First-principles data

With r2SCAN on r2SCAN+rVV10 geometries, we obtain for a surface Hf atom (bonded to 6 O, and to N of the adsorbate; 3.2 Å below the adsorbate-free surface's top heavy atom) beside intact adsorbed NH3 on a-HfO₂ functionalized with OH at 6.7 groups/nm² (0.84 nm⁻² coverage) (remark: one small patch, and a learned potential made the glass) a ground-state Bader charge of Hf of 2.62 e and a Hf Bader charge (core-hole state, incl. hole charge) of 2.76 e.